DFT results

## LiIn7Te4Se16 [I-4, No. 82]
r2SCAN+rVV10 results
atomic volume: 28 Å³/atom